{"formula": "tetragonal Mg₂SnSiN₄", "sg": "I4̄2m, no. 121", "xc": "PET-OMAD-S (machine-learned potential)", "formation energy from the elements [eV/atom]": -0.8}
{"formula": "tetragonal ZrTi₃N₄", "sg": "I4/mmm, no. 139", "xc": "PBEsol", "formation energy from the elements [eV/atom]": -1.9}
{"formula": "tetragonal ZrTiCuIn", "sg": "P4mm, no. 99", "xc": "LDA", "remark": "doubtful: it includes the strain energy of another functional's geometry", "formation energy from the elements [eV/atom]": -0.2}
{"formula": "hexagonal ScZrSnC", "sg": "P6̄m2, no. 187", "xc": "PBEsol", "formation energy from the elements [eV/atom]": -0.8}
{"formula": "tetragonal La₂Pd₂PNO₂", "sg": "P4mm, no. 99", "xc": "HSE06", "remark": "doubtful: this method may have relaxed the cell to another structure than the given one", "formation energy from the elements [eV/atom]": -1.7}
{"formula": "Sr3Zn2P4", "sg": "C2/m", "xc": "MACE-MPA-0 (machine-learned potential)", "formation energy from the elements [eV/atom]": -0.9}
{"formula": "LaPtSbO6", "sg": "P312", "xc": "HSE06", "formation energy from the elements [eV/atom]": -1.9}
{"formula": "tetragonal Mg₂GeSiN₄", "sg": "I4̄, no. 82", "xc": "PET-OMAD-S+D3(BJ) (machine-learned potential)", "formation energy from the elements [eV/atom]": -1.1}
{"formula": "hexagonal Li₂CuAs", "sg": "P6₃/mmc, no. 194", "xc": "PBEsol", "formation energy from the elements [eV/atom]": -0.5}
{"formula": "orthorhombic HfSi", "sg": "Cmcm, no. 63", "xc": "LDA", "formation energy from the elements [eV/atom]": -0.9, "experiment": "HfSi (Pnma): formation enthalpy = -34 kcal/mol (298 K, listed as formation energy)"}
{"formula": "hexagonal TiZrCGe", "sg": "P6̄m2, no. 187", "xc": "r2SCAN", "formation energy from the elements [eV/atom]": -0.9}
{"formula": "Ta3Ti2CN4", "sg": "P-6m2", "xc": "LDA", "remark": "doubtful: it includes the strain energy of another functional's geometry", "formation energy from the elements [eV/atom]": -1.3}